We ran r²SCAN on the (001) surface of FrGaS2 [C2/c] (8.2 Å film) and found that its E_vac − E_VBM is 5.48 eV.
We ran HSE06 on the (11-20) surface of InGa2AlP4 [P3m1] (9.8 Å film) and found that its mean nearest-neighbour distance is 2.362 Å, its slab thickness between the outermost nuclei is 8.684 Å and its separation of the closest pair of atoms is 2.288 Å.
We ran HSE06 on FePt5(110) [P4/mmm] (7.7 Å thick) and found that its theoretical VBM–CBM gap is 0.00 eV.
We ran HSE06 on CaZrO3(11-20) [R3c] (8.4 Å thick) (remark: doubtful: it includes the strain energy of another functional's geometry) and found that its surface energy is 1.30 J/m2.
We ran HISS+SOC on Ta3Cr(110) [P4/mmm] (4.5 Å thick) and found that its work function is 4.73 eV.
We ran HSE06 on a neutral S vacancy (next to 1 Sn and 2 W) in a sheet of SnWMoS6 (27-atom cell) and found that its theoretical largest E_g near the Fermi energy is 0.966 eV and its theoretical energy separation between the highest filled and lowest empty states is 0.966 eV.
When a neutral missing N atom (v_N) (site 2 of 3) in Ti8C3N4 [C2/m] (30-atom simulation cell, with respect to the elemental phases) is calculated with r2SCAN+D3(BJ)-ATM, the formation energy is 5.27 eV.
As measured, HgO (Pnma) has a band gap of 2.2 eV. We ran PBEsol+D3(BJ) on orthorhombic HgO and found that its theoretical VBM–CBM gap is 1.10 eV.